Simulation summary

We ran RPBE on a (010)-oriented surface of TiO2 (titanium dioxide) (#62) (5.7 Å thick) and found that its CBM depth below vacuum is 4.2 eV. As measured, TiO2 (phase not stated) has an electron affinity of 4 eV.
We ran PBE+D4 on the (111) surface of cubic Ag2O (Pn-3m) (10.9 Å film) and found that its CBM depth below vacuum is 4.7 eV.
When a freestanding sheet of 1T-platinum disulfide (#164) (2-layer stack) is calculated with DFT (LDA), the CBM depth below vacuum is 5.1 eV.
When a freestanding sheet of CdCl2 (cadmium chloride) (#115) (1L nanosheet) is calculated with PBE0@PBE, the CBM depth below vacuum is 3.5 eV.
We ran PBE+D4 on cubic cadmium selenide (110) (#216) (8.6 Å thick) and found that its CBM depth below vacuum is 4.3 eV. Experiment gives CdSe (hexagonal, P63mc) an electron affinity of 4.95 eV.
We ran DFT (LDA) on InGaNAs (11-20) (#156) (5.7 Å thick) and found that its CBM depth below vacuum is 5.0 eV.
We ran rev-vdW-DF2 on a freestanding sheet of SiH (#164) (3-layer stack) and found that its CBM depth below vacuum is 3.2 eV.
When a freestanding sheet of CdI2-type hafnium disulfide (1L nanosheet) is calculated with HSE06@PBE, the CBM depth below vacuum is 4.7 eV.
We ran DFT (LDA) on a freestanding sheet of GeC (germanium carbide) (#194) (3-layer stack) and found that its CBM depth below vacuum is 4.2 eV.
We ran DFT-PBEsol on orthorhombic SrCuO2 (001) (7.8 Å thick) and found that its CBM depth below vacuum is 3.4 eV.
When YAlN2 (11-20) (#160) (6.8 Å thick) is calculated with DFT-HSE06, the CBM depth below vacuum is 1.9 eV.
When Ga2AlPAs2 (010) (#44) (17.8 Å thick) is calculated with PBEsol+D3, the CBM depth below vacuum is 4.3 eV.